Computed values

Formula, Symmetry, System, Method, Remark, Result
Ni5Pt3, I-4m2, -, MACE-MPA-0 (machine-learned potential), -, E_f -0.07 eV atom⁻¹
HfZr2NiSi4, Pm, -, r2SCAN, -, electronic DOS in a window of about ±0.2 eV centered on the Fermi energy 0.512 states/eV per atom
Eu2H3F, P-3m1, -, PBEsol, without LO-TO splitting, highest-frequency Γ mode without LO–TO splitting 1164 1/cm
Ga2F3, C2/m, -, PBEsol, doubtful: two programs disagree under PBEsol, calculated band-gap energy 1.77 eV
Mo2Co, I4/mcm, -, BLYP, -, calculated band-gap energy 0.00 eV
RhRu7, Fm-3m, -, MS0, -, E_f 0.10 eV atom⁻¹
Li2CdPbO4, Cmmm, -, r2SCAN, -, volumetric mass density 7.204 g/cc; mean distance to the closest neighbouring atom 2.120 angstrom
AgNi2VS4, P-42m, -, PBEsol, -, mean atomic volume 19.6 Å^3/atom
Cu2ZnSiSSe3, Cm, Cm order with 50% unlike pairs, r2SCAN, -, E_f -0.53 eV atom⁻¹
FeNi5, P-62m, -, PBEsol+SOC, -, total magnetic moment per atom 0.94 μ_B/atom
CoCu3, Cmmm, -, LDA, -, calculated band-gap energy 0.00 eV
LiScRhSb, F-43m, -, HLE16, -, CBM effective mass 0.51 mₑ